DFT results

HSE06+D3 gives a sheet of TiP2O6F2 [P-3] (2 layers) a mean nearest-neighbour (NN) spacing of 1.549 Å, a distance between the outermost atomic planes of 12.62 Å and an average layer-to-layer distance of 6.491 Å.
HSE06 gives monoclinic Cs2SrSn2Se4 [C2/m, #12] a volume of 35.9 Å^3/atom.
r²SCAN predicts that the orthorhombic Sr2ZnPAs (110) surface [Cmc2_1, #36] (d_slab = 12.2 Å) has a calculated band-gap energy of 1.02 eV.
PBEsol gives cobalt replacing ruthenium (CoRu) in tetragonal RuRh2Pd [P4/mmm, #123] (substituted fraction x = 1/8) a density of states within about 0.4 eV of the Fermi energy of 1.180 states/eV per atom, a spin polarization near the Fermi level of 0.38 % and a largest local magnetic moment (spin contribution) of 1.117 μB.
r²SCAN+SOC predicts that In substituting for Mg in MgLa2CBi [P4/mmm] (1 in 6) (remark: doubtful: it includes the strain energy of another functional's geometry) has an energy of substitution of 0.45 eV.
HSE06 predicts that arsenic replacing selenium (AsSe) (site 2 of 4) in a sheet of WMo2Se4Te2 (substituted fraction x = 1/12) (remark: doubtful) has an E_vac − EF of 5.84 eV.
TM gives orthorhombic Y8ON5 [Cmmm, #65] (remark: doubtful: it includes the strain energy of another functional's geometry) a formation energy referenced to the I4/mmm phases of Y4N3 and Y4O3 of -9.970 meV/atom.
PBEsol gives a neutral missing cadmium atom (VCd) (site 5 of 5) in trigonal MgCd5Se2Te4 [P3m1, #156] (36 atoms/cell) (remark: doubtful: the moment doesn't fit the electron count, so bands are partly filled on this k-mesh) a net spin magnetization integrated over the cell of 1.109 μB and a largest local magnetic moment (spin contribution) of 0.135 μB.